Within r2SCAN meta-GGA, As at the Se position (site 1 of 3) in Hg2 S5 Se3 Zn6 [R3m, No. 160] (1 out of 9) (remark: doubtful) is found to have a net spin moment of the cell of 0.250 μB and a largest spin moment on one atom of 0.062 μB. an As1 Ba1 Ca1 Cd1 P1(100) slab [Cmc2_1, No. 36] (8.7 Å thick layer) was studied in HSEsol, where its calculated smallest direct gap equals 1.312 eV. Au6 Ga1 Zn8 [R-3, No. 148] was studied in PET-OMAD-S (machine-learned potential) (remark: without LO-TO splitting), where its highest zone-center phonon frequency equals 204 cm⁻¹. Within HSE06 hybrid DFT, a Co2 Mg1 Zr3(101) slab [P4/mmm, No. 123] (11.8 Å thick layer) (remark: doubtful: it includes the strain energy of another functional's geometry) is found to have a surface energy of 1.96 J/m². Pt at the Pd position (13-fold site) in B1 Pd3 [Pnma, No. 62] (1 out of 24) was studied in r2SCAN+SOC, where its density of states within about 0.4 eV of the Fermi level equals 0.360 states/eV per atom. Within HSE06 hybrid DFT, CdZn2STe2 [Imm2] is found to have a calculated band gap of 1.59 eV. Within DFT (PBEsol), a neutral Al-on-vanadium antisite defect (next to 6 Al, 4 Cr and 4 V) in Al2 Cr2 V3 [R-3m, No. 166] (supercell of 28 atoms) is found to have a mean outward shift of the defect site's first shell of neighbours of 0.020 Å and a largest shift of a host atom of 0.093 Å. Within WC, a neutral In-on-Sb antisite defect (site 5 of 8) in Al1 Ga6 In1 Sb8 [P1, No. 1] (supercell of 32 atoms) is found to have a calculated gap between filled and empty levels of 0.000 eV. A (001) slab of Mn1 O2 (with a thickness of about 10 Å) was studied in DFT (PBEsol) (remark: not the ground state), where its lattice constant a equals 2.837 Å, its lattice constant b equals 13.35 Å, its mean distance to the nearest neighbour equals 1.851 Å and its height between the outermost atoms equals 10.76 Å. Within DFT (PBEsol), a (110) film of RhPtPd2Ga2 (about 7 Å thick (on the ordered crystal's own axes), with Sn for the outermost Ga) is found to have a density of states within about 0.2 eV of the Fermi level of 0.575 states/eV per atom. Within PBEsol+D3(BJ), a C1 Li1 N1 S1(010) slab [Pnma, No. 62] (5.4 Å thick layer) (remark: doubtful: the cells may differ in a second way, such as a distortion that only some of them made, so their differences needn't come from the stated change) is found to have a calculated smallest direct gap of 3.806 eV. Within SevenNet-0 (machine-learned potential), Cr2 Sc1 Te4 [C2/m, No. 12] is found to have a formation energy of -0.61 eV per atom. Ru substituting for Fe in Co2FeAl [Fm-3m] (1 in 8) was studied in PBEsol+DMFT, where its largest lasting moment of a d shell in the paramagnet equals 2.573 μB and its largest instantaneous moment of a d shell equals 2.785 μB. a F6 Ge1 Sr1(11-20) slab [R-3m, No. 166] (7.1 Å thick layer) was studied in HSE06 hybrid DFT, where its calculated smallest direct gap equals 8.474 eV. A (110) film of Ba3Ag5 (about 9 Å thick, with La for the outermost Ba) was studied in DFT (PBEsol), where its mean distance to the nearest neighbour equals 2.912 Å, its height between the outermost atoms equals 6.874 Å and its distance from a replaced site to the nearest atom of the rest of the film equals 2.973 Å. Within HSE06 hybrid DFT, Zn at the Al position in double perovskite Sr2AlNbO6 (1 out of 4) (remark: doubtful) is found to have a net spin moment of the cell of 1 μB. Sc1 Zn3 Zr2 [P4/mmm, No. 123] was studied in r2SCAN+D3(BJ)+SOC, where its density of states within about 0.2 eV of the Fermi level equals 0.691 states/eV per atom. Within r2SCAN meta-GGA, a sheet of ScInTe3 [Cmc21] (1 layer) is found to have an ionization potential of 5.43 eV. Co substituting for Ga in wurtzite GaN [P63mc] (1 in 18) was studied in DFT (PBEsol), where its net spin moment of the cell equals 4 μB and its largest spin moment on one atom equals 2.571 μB. Within r2SCAN+rVV10, Co2Te2ClBr [Pmm2] (remark: doubtful) is found to have a density of states within about 0.2 eV of the Fermi level of 0.309 states/eV per atom and a spin polarisation near the Fermi level of 4.10 %. Within HSE06 hybrid DFT, TaW3Se5Te3 [P3m1] is found to have a density of states within about 0.4 eV of the Fermi level of 0.187 states/eV per atom. Within DFT (PBEsol), Si at the Ga position (site 3 of 3) in As6 Ga5 In1 [P-4m2, No. 115] (1 out of 20) is found to have a substitution energy of 1.14 eV. a C2 Nb1 Sc1(11-20) slab [P6_3/mmc, No. 194] (6.4 Å thick layer) was studied in HSE03 (remark: doubtful: it includes the strain energy of another functional's geometry), where its surface energy equals 2.65 J/m². Within vdW-DF-cx, a Cd1 Mg1 S1 Se1(010) slab [Cm, No. 8] (10.4 Å thick layer) is found to have an electron affinity of 3.98 eV. Cu1 Sb1 Sn1 [P3m1, No. 156] was studied in r2SCAN+rVV10, where its bulk modulus equals 37 GPa. A neutral Ti monovacancy in Sn1 Ta1 Ti2 [P4/mmm, No. 123] (32-atom supercell, referenced to the pure elements) was studied in r2SCAN meta-GGA, where its formation energy equals 2.84 eV. A (110) film of CaPdBi (about 7 Å thick, with Sr for the outermost Ca) was studied in HSE06 hybrid DFT, where its work function equals 3.20 eV. Within HSE03, an As1 Co1 Ni1(110) slab [F-43m, No. 216] (5.7 Å thick layer) is found to have a density of states within about 0.2 eV of the Fermi level of 0.377 states/eV per atom. A neutral Pt monovacancy in Ga1 In8 Pt3 [Pm-3m, No. 221] (supercell of 24 atoms) was studied in optB88-vdW, where its density of states within about 0.4 eV of the Fermi level equals 0.363 states/eV per atom. Within HISS, Bi3SbS3Te3 [Cm] is found to have a calculated widest gap near the Fermi level of 0.868 eV and a calculated gap between filled and empty levels of 0.868 eV. a Ca1 Co1 Ge2 Mn1(100) slab [I-4m2, No. 119] (7.9 Å thick layer) was studied in GAM (remark: doubtful: it includes the strain energy of another functional's geometry), where its surface energy equals 0.99 J/m². Within MACE-MPA-0 (machine-learned potential), a neutral Ge monovacancy in Co3 Ge1 Y2 [P6_3/mmc, No. 194] (36-atom supercell, referenced to the pure elements) is found to have a formation energy of 3.19 eV.